Simulation summary

a free-standing wurtzite (P6_3mc) ZnO(11-20) slab with 10 cation layers (H2O coverage of 1 per 29 Å² on each side) was studied in LDA on r2SCAN+rVV10 geometries (remark: not checked against measurements), where its energy relative to the bulk wurtzite (P63mc) phase and free H2O at 0 K equals 55.4 meV per cation.

Within LDA on r2SCAN+rVV10 geometries, a free-standing wurtzite (P6_3mc) AlN(10-10) slab with 6 cation layers (double-sided adsorption, 2 H2O per side per (2×1) cell of 31 Å²) (remark: not checked against measurements) is found to have an energy relative to the bulk wurtzite (P63mc) phase and free H2O at 0 K of -171.5 meV per cation.